crystal	space group	case	theory	result
Ca3V2O7	#139	-	r2SCAN	density 4.083 g/cm³; mean distance to the nearest neighbour 2.013 Å; lattice constant a 3.738 Å; lattice constant c 19.45 Å; mean distance from the V site to its 6 nearest neighbours 1.888 Å
ScAu6Zn	#12	C2/m order	PBEsol	density 15.82 g/cm³; mean distance to the nearest neighbour 2.846 Å; lattice constant a 11.57 Å; lattice constant b 8.136 Å; lattice constant c 9.123 Å; β of the conventional cell 108.6 °